MoO(C2H5)Cl2* → MoOCl2* + C2H5* on Mo(110) / r2SCAN+rVV10//rev-vdW-DF2 (remark: this method puts whole depositions too far uphill) / reaction energy (each species adsorbed separately): -0.25 eV
the reaction Co(Me-amd)2* + O* → Co(CH3NC(CH3)NCH2)(Me-amd)* + OH* on Co(0001), Me-amd: N,N'-dimethylacetamidinate / r2SCAN+rVV10//rev-vdW-DF2 (remark: this method puts whole depositions too far uphill; its magnetic state may differ from rev-vdW-DF2's) / reaction energy (each species adsorbed separately): 0.26 eV
Al(CH3)3Cl* → Al(CH3)2Cl* + CH3* on Cu(111) / RPBE//rev-vdW-DF2 (remark: this method puts whole depositions too far uphill) / reaction energy (each species adsorbed separately): -0.09 eV
reaction Rh(cyclo[CH2CH2CHCHCH2CHCHCH])(acac)* → Rh(acac)* + cyclo[CH2CH2CHCHCH2CHCHCH]* on Rh(211), acac: acetylacetonate / optB88-vdW//rev-vdW-DF2 (remark: this method puts whole depositions too far uphill) / reaction energy (each species adsorbed separately): -0.18 eV
reaction Al(CH3CH(CH3)O)(N(CH3)2)2* → Al(N(CH3)2)2* + CH3CH(CH3)O* on Al-terminated γ-TiAl(110) / optB88-vdW//rev-vdW-DF2 (remark: this method puts whole depositions too far uphill) / reaction energy (each species adsorbed separately): 0.09 eV
W(N(CH3)2)* → W* + N(CH3)2* on W(110) / r2SCAN+rVV10//rev-vdW-DF2 (remark: this method puts whole depositions too far uphill) / reaction energy (each species adsorbed separately): -0.18 eV
hydroxylated m-ZrO2(-111) surface (4.5 bridging OH/nm²), reaction O-H* + MoO2Cl2 → O-MoOCl2(OH)*, simulation cell cross-section 1.33 nm² / optB88-vdW//r2SCAN+rVV10 (remark: not checked against measurements) / reaction energy (from the separated reactants to the adsorbed products): -2.31 eV
the reaction star-C4* → CCC* + C* on Si-terminated PtSi(011) (axes b < a < c), star-C4: three bare carbon atoms around a fourth / RPBE//rev-vdW-DF2 (remark: not checked against measurements; the surface itself rearranges) / reaction energy (each species adsorbed separately): -0.81 eV
clean Ge(001)-(2×1) surface, reaction Ga (second layer) + Ge (top layer) → Ga (top layer) + Ge (second layer) (direct exchange between the top two layers; the two bonded atoms swap places directly, with no adatom or vacancy to help), periodic surface cell, 2.56 nm² / rev-vdW-DF2//r2SCAN+rVV10 (remark: not checked against measurements) / reaction energy: -0.28 eV / reaction energy (to the product, at the best site found): -0.36 eV
monoclinic HfO2(001) after amination to coverages of 3.8 nm⁻² bridging NH2 and 3.8 nm⁻² bridging OH, reaction BuSH → SBu* + H* (by S-H scission; BuSH = butanethiol), simulation cell cross-section 1.06 nm² / optB88-vdW//r2SCAN+rVV10 (remark: not checked against measurements; the slab has a lower form) / reaction energy (from the separated reactants to the adsorbed products, with the surface annealed): -0.71 eV
clean TiN(100), reaction MoO2Cl2 → MoO2Cl* + Cl* at a full inhibitor layer of diethyl sulfide (bound by Et2S → C2H5S* + C2H5*; 2.2 per nm²), less one molecule per cell,, simulation cell cross-section 1.78 nm² / rev-vdW-DF2//r2SCAN+rVV10 (remark: not checked against measurements) / reaction energy (from the separated reactants to the adsorbed products): -3.32 eV
reaction Sc(Me-amd)3* → Sc(Me-amd)2* + Me-amd* on Al/Sc-terminated Al3Sc(111), Me-amd: N,N'-dimethylacetamidinate / r2SCAN+rVV10//rev-vdW-DF2 (remark: this method puts whole depositions too far uphill) / reaction energy (each species adsorbed separately): -0.36 eV